Cs2Li2SeS [P-1] was studied in DFT-HSE06, where its V/N equals 37 Å3/atom.